Calculated properties

Crystal, Symmetry, Case, Theory, Remark, Result, experiment
CSbV2 (0001), "R-3m, #166", -, DFT (r2SCAN), "on (0001), next to V", H2 dissociation TS energy (r2SCAN) 0.02 eV, -
CMoV, "P31m, #157", dilute limit of O doping, DFT (r2SCAN), -, E_sol(O_C) -2.25 eV; solution energy of O on the C site at saturation 1.59 eV; volume change per O atom substituting for C -0.7 Å3, -
AsBi3O6, "P-1, #2", -, "a learned potential, on slabs that it relaxed and DFT didn't", -, "mean surface energy γ of the equilibrium morphology (slabs relaxed by ML force field, not by DFT) 0.34 J/m^2; relative area of the predominant {hkl} family on the equilibrium crystal shape (ECS), from MLIP-optimized slabs without DFT reoptimization 31 %; Wulff shape flatness (MLIP-relaxed slabs, no DFT relaxation) 1.27; equilibrium morphology elongation (slabs optimised with an ML potential, not with DFT) 2.1; sphericity Ψ of the Wulff construction from slabs optimized with a machine-learned interatomic potential and not with DFT 0.80", -
KMn2O12P3, "P2_13, #198", -, r2SCAN+U, -, calculated E_g 1.86 eV, -
zinc-blende GeSi (110), -, slab: large, the study of adsorption in HSE06 (starting from r2SCAN's structures), -, HSE06 adsorption energy of CO -0.88 eV, -
Co6FeNi, "P-6m2, #187", -, DFT (r2SCAN), -, D_calc 9.00 g/cc; energy relative to competing phases 91 meV/atom; cohesive energy 4.68 eV/atom; electronic DOS g(E_F) 0.69 per eV per atom, -
NbO-type rhenium mononitride (110), -, -, DFT (r2SCAN), -, work function 4.19 eV, -
Hg3Te4Zn, "P-43m, #215", -, r2SCAN+rVV10, -, V/N 33.0 Å³ per atom, -
Y6WO12, R-3, -, hybrid DFT (HSE06), -, enthalpy of formation -3.46 eV/atom, formation enthalpy = -6694 kJ/mol
cesium metaniobate, "P4mm, #99", -, r2SCAN+rVV10, -, calculated E_g 2.08 eV, -
Cd8Hg2LiRuS12, "P1, #1", -, r2SCAN+rVV10, -, incompressibility 57 GPa, -
CsGaO8Se2, "C2/m, #12", -, r2SCAN+rVV10, -, incompressibility 38 GPa, -